Computed values

## triclinic Cu5Pd4Sb(122) slab (space group P-1)
DFT-r2SCAN results
E_surf: 1.26 J/m^2